With r²SCAN, we obtain for Pt5P5HS5Cl2 in No. 7 a ΔE_f of -0.65 eV atom⁻¹.
With Boltzmann equation in r2SCAN+U, we obtain for NaAgCu2O4 in No. 2 (remark: without scattering by spins) a ratio of the largest to the smallest principal lattice thermal conductivity at room temperature in r2SCAN with a Hubbard U correction of 3.2, a lattice thermal conductivity κ_l along the lowest-conductivity direction, calculated with r²SCAN+U at room temperature of 6.14 W m⁻¹ K⁻¹ and a directionally averaged κ_L at room temperature (BTE, r2SCAN+U) of 12.21 W m⁻¹ K⁻¹.
Calculations on WRe2C in No. 187 with r²SCAN yield a mass density of 18.55 g/cm³, an atomization energy per atom of 7.55 eV atom⁻¹ and a density of states at the Fermi level of 0.586 per eV per atom.
With isotropic Eliashberg theory in r2SCAN, we obtain for Ba4PtTe in No. 166 an isotropic Eliashberg T_c (r2SCAN) of 0.0 K.
With r2SCAN+rVV10, we obtain for a (1 1 0)-oriented CsAgCdTeSe surface in No. 62 (remark: perhaps lowered by a distortion) a surface energy per unit area of 0.42 J m-2.
With r²SCAN, we obtain for a (2 1 0)-oriented full-Heusler Co2MnAl surface a WF of 4.34 eV.
Calculations on rubidium auride in No. 225 with DD-r2SCANH with spin-orbit coupling yield a theoretical energy band gap of 3.48 eV.
With r²SCAN, we obtain for a (01-12)-oriented Sc3SeS2 surface in No. 164 a WF of 2.87 eV.